LAK with a full core hole on r2SCAN geometries predicts that an O atom (of a hydroxyl; neighbours Ga at 1.81 Å (which has 4 O), Zn at 1.98 Å (4 O); H at 0.966 Å; 0.97 Å from the defect) at interstitial H (charge +1; as a hydroxyl; nearest metals Ga at 2.4 Å, Zn at 2.6 Å, Ga at 3.2 Å, In at 3.2 Å and Ga at 3.4 Å) in amorphous InGaZnO<sub>4</sub> with a low mass density of 4.75 g cm⁻³ (remark: such values missed their lab check; a learned potential made the glass; includes a lasting rearrangement of the glass) has a change in oxygen K-edge X-ray absorption onset energy from that of the same atom without the defect of 2.20 eV and an E<sub>centroid</sub>(with defect) − E<sub>centroid</sub>(without defect) for the same atom's O K-edge absorption of 0.93 eV. LAK with a full core hole on r2SCAN geometries gives an O atom (neighbours Ga at 1.83 Å (which has 4 O), Ga at 1.89 Å (4 O), Zn at 2.18 Å (5 O), In at 2.50 Å (6 O); 3.86 Å from the defect) at an O vacancy (charge +2; the missing O was bonded to 3 Ga; nearest metals Ga at 1.9 Å, Ga at 2.1 Å, Ga at 2.4 Å, Ga at 3.3 Å and Ga at 3.3 Å) in In-Ga-Zn oxide (amorphous, 1:3:2 metal atomic ratio) (remark: such values missed their lab check; a learned potential made the glass; includes a lasting rearrangement of the glass) a change in oxygen K-edge X-ray absorption onset energy from that of the same atom without the defect of -0.11 eV and an E<sub>centroid</sub>(with defect) − E<sub>centroid</sub>(without defect) for the same atom's O K-edge absorption of -0.46 eV. r2SCAN with a full core hole gives an O atom (neighbours Zn at 1.92 Å (which has 3 O), In at 2.06 Å (6 O), In at 2.09 Å (4 O); 2.63 Å from the defect) at an O vacancy (charge +2; the missing O was bonded to 3 In; nearest metals In at 2.4 Å, In at 2.5 Å, Zn at 2.8 Å, In at 3.2 Å and In at 3.4 Å) in amorphous In-Zn-O with In:Zn = 2:1 (remark: such values missed their lab check; a learned potential made the glass) a change in oxygen K-edge X-ray absorption onset energy from that of the same atom without the defect of 0.01 eV and an E<sub>centroid</sub>(with defect) − E<sub>centroid</sub>(without defect) for the same atom's O K-edge absorption of -0.23 eV. LAK with a full core hole on r2SCAN geometries predicts that an O atom (neighbours Zn at 1.95 Å (which has 5 O), In at 2.02 Å (5 O), In at 2.34 Å (6 O); 1.89 Å from the defect) at an O vacancy (charge +2; the missing O was bonded to 3 In and 1 Ga; nearest metals In at 2.1 Å, In at 2.5 Å, In at 2.5 Å, Ga at 2.8 Å and Ga at 3.7 Å) in In-Ga-Zn oxide (amorphous, 3:2:1 metal atomic ratio) (remark: such values missed their lab check; a learned potential made the glass) has a change in oxygen K-edge X-ray absorption onset energy from that of the same atom without the defect of -1.76 eV and an E<sub>centroid</sub>(with defect) − E<sub>centroid</sub>(without defect) for the same atom's O K-edge absorption of -0.52 eV. r2SCAN with half a core hole gives an O atom (of a hydroxyl; neighbours Ga at 1.87 Å (which has 4 O), Zn at 2.02 Å (4 O); H at 0.970 Å; 0.97 Å from the defect) at interstitial H (charge +1; as a hydroxyl; nearest metals Ga at 2.5 Å, Zn at 2.5 Å, Zn at 2.6 Å, In at 2.8 Å and Ga at 3.0 Å) in In-Ga-Zn oxide (amorphous, 1:2:1 metal atomic ratio) (remark: such values missed their lab check; a learned potential made the glass) a change in oxygen K-edge X-ray absorption onset energy from that of the same atom without the defect of 2.68 eV and an E<sub>centroid</sub>(with defect) − E<sub>centroid</sub>(without defect) for the same atom's O K-edge absorption of 1.34 eV. r2SCAN with a full core hole predicts that an O atom (neighbours In at 2.08 Å (which has 5 O), In at 2.11 Å (4 O), In at 2.15 Å (5 O); 2.4 Å from the defect) at an O vacancy (charge 0; the missing O was bonded to 4 In; nearest metals In at 1.7 Å, In at 2.1 Å, In at 2.2 Å, In at 2.4 Å and Ga at 3.4 Å) in In-Ga-Zn oxide (amorphous, 3:1:2 metal atomic ratio) (remark: such values missed their lab check; a learned potential made the glass; includes a lasting rearrangement of the glass) has a change in oxygen K-edge X-ray absorption onset energy from that of the same atom without the defect of -1.41 eV and an E<sub>centroid</sub>(with defect) − E<sub>centroid</sub>(without defect) for the same atom's O K-edge absorption of 0.01 eV.